Simulation summary

We ran PBEsol on (W, N) co-doped anatase TiO2 (1 W_Ti + 2 N_O in 16 f.u.) (most stable configuration found, fully relaxed, Pm symmetry, ideal anatase axes, a ≤ b) (remark: the same calculation in PBEsol on the r2SCAN+rVV10 structure missed its lab check) and found that its optical relative permittivity parallel to a is 6.97, its high-frequency relative permittivity ε∞ in the b direction is 7.25 and its optical dielectric constant along the c axis is 6.47.
When anatase TiO2 co-doped with 4 Zn and 8 Ta on Ti sites per 12 formula units (most stable configuration found, cell and ions fully relaxed, P-1 symmetry, ideal anatase axes (a ≤ b)) is calculated with PBEsol (remark: the same calculation in PBEsol on the r2SCAN+rVV10 structure missed its lab check), the optical relative permittivity parallel to a is 4.86, the high-frequency relative permittivity ε∞ in the b direction is 4.98 and the optical dielectric constant along the c axis is 4.59.
We ran PBEsol on perovskite PbTiO3 with 1 Zr for Ti in 8 formula units (stress-free, space group P4mm, pseudocubic axes a ≤ b ≤ c) (remark: the same calculation in PBEsol on the r2SCAN+rVV10 structure missed its lab check; functionals give different forms of the perovskite cell) and found that its optical relative permittivity parallel to a is 7.12, its high-frequency relative permittivity ε∞ in the b direction is 7.12 and its optical dielectric constant along the c axis is 6.61.
When perovskite SrTiO3 with 2 Pb for Sr in 8 formula units (one quasi-random cell, stress-free, space group Pm, pseudocubic axes a ≤ b ≤ c) is calculated with PBEsol (remark: the same calculation in PBEsol on the r2SCAN+rVV10 structure missed its lab check; its symmetry isn't settled), the optical relative permittivity parallel to a is 6.58, the high-frequency relative permittivity ε∞ in the b direction is 6.37 and the optical dielectric constant along the c axis is 6.33.
When BaTiO3 (perovskite, 8 f.u. cell, 1 In in place of Ti, 1 F in place of O) (most favorable arrangement found, cell and ions relaxed, space group P1, referred to pseudo-cubic axes a ≤ b ≤ c) is calculated with PBEsol (remark: the same calculation in PBEsol on the r2SCAN+rVV10 structure missed its lab check), the optical relative permittivity parallel to a is 5.63, the high-frequency relative permittivity ε∞ in the b direction is 5.49 and the optical dielectric constant along the c axis is 5.35.
We ran PBEsol on r²SCAN+rVV10 geometries on a superlattice of alternating (100) layers of anatase TiO2 and HfO2 (3/1 superlattice, fully relaxed, space group P21/m, axes of the ideal anatase cell) (remark: this method missed its lab check) and found that its optical relative permittivity parallel to a is 6.21, its high-frequency relative permittivity ε∞ in the b direction is 6.00 and its optical dielectric constant along the c axis is 5.62.
We ran PBEsol on perovskite BaZrO3 with 1 Nb for Zr and 1 N for O in 8 formula units (lowest arrangement found, stress-free, space group P4, pseudocubic axes a ≤ b ≤ c) (remark: the same calculation in PBEsol on the r2SCAN+rVV10 structure missed its lab check) and found that its optical relative permittivity parallel to a is 5.10, its high-frequency relative permittivity ε∞ in the b direction is 5.10 and its optical dielectric constant along the c axis is 5.25.
We ran PBEsol on the Sr4Hf3O10 member of the Ruddlesden-Popper homologous series ((001)-oriented film under -2% biaxial strain, space group P21/c, axes of the ideal Ruddlesden-Popper cell with a ≤ b) (remark: the same calculation in PBEsol on the r2SCAN+rVV10 structure missed its lab check; the Ruddlesden-Popper cell can't hold tilts that may lower it) and found that its optical relative permittivity parallel to a is 4.28, its high-frequency relative permittivity ε∞ in the b direction is 4.28 and its optical dielectric constant along the c axis is 4.33.
We ran PBEsol on perovskite LaLuO3 ((110) film at -2% biaxial strain, space group Pnma, pseudocubic axes a ≤ b) (remark: the same calculation in PBEsol on the r2SCAN+rVV10 structure missed its lab check) and found that its optical relative permittivity parallel to a is 4.74, its high-frequency relative permittivity ε∞ in the b direction is 4.74 and its optical dielectric constant along the c axis is 4.50.
When rutile-structured TiO2 with Ti-site co-substitution of 1 Dy and 1 Ta per 16-f.u. supercell (most stable ordering identified (Cm), optimized at zero stress, undistorted rutile axes labeled so that a ≤ b) is calculated with PBEsol on r²SCAN+rVV10 geometries (remark: this method missed its lab check; the rutile cell can't hold a distortion that may lower it), the optical relative permittivity parallel to a is 6.98, the high-frequency relative permittivity ε∞ in the b direction is 6.98 and the optical dielectric constant along the c axis is 8.14.